Computed values

τ-Hf$_{2}$Ni$_{21}$B$_{6}$ by r²SCAN (remark: the magnetic order is undecided) -> net magnetic moment μ 0.0 μB per atom
tetragonal Zr$_{2}$Ni$_{2}$Pd in P4/mbm by r²SCAN -> net magnetic moment μ 0.0 μB per atom
tetragonal TiMn$_{2}$Ga$_{5}$ in I4/mmm by r²SCAN -> net magnetic moment μ 0.7 μB per atom
orthorhombic GaAl$_{4}$Sb$_{5}$ in Imm2 by HSE06 -> net magnetic moment μ 0.0 μB per atom
RbBiZnTe3 in Cmcm by HSE06 -> net magnetic moment μ 0.0 μB per atom
cubic YNiSb in F$\bar{4}$3m by r2SCAN+rVV10 -> net magnetic moment μ 0.0 μB per atom
tetragonal Sr$_{3}$Sc$_{2}$O$_{6}$ in I4/mmm by r²SCAN -> net magnetic moment μ 0.0 μB per atom
monoclinic Ag$_{2}$SnSeS$_{2}$ in Cc by HSE06 -> net magnetic moment μ 0.0 μB per atom
SrBi2Te4 in R-3m by PBEsol -> net magnetic moment μ 0.0 μB per atom
orthorhombic BaCu$_{3}$Se$_{3}$ in Immm by r²SCAN -> net magnetic moment μ 0.0 μB per atom
sodium gadolinium titanium oxide (NaGdTi2O6) in Pmn21 by r²SCAN (remark: the magnetic order is undecided) -> net magnetic moment μ 0.7 μB per atom
orthorhombic BaFeF$_{4}$ in Cmc2$_{1}$ by r2SCAN+rVV10 -> net magnetic moment μ 0.0 μB per atom